First-principles data

With HSE06, we obtain for Si_Hf near the o-Hf0.5Zr0.5O2(100)/a-SiO2 interface (4.5 Å from interface 1 on the orthorhombic Hf0.5Zr0.5O2 side, site coordinated by 7 O) (remark: one site in one model; a metastable level; this method missed its lab check) a vertical level above valence band of orthorhombic Hf0.5Zr0.5O2 (charge -2 to -1) of 3.25 eV, a relaxation energy after the vertical transition (charge -2 to -1) of 1.59 eV and a mass-weighted displacement ΔQ between the charge states (-1/-2) of 3.7 amu^½ Å.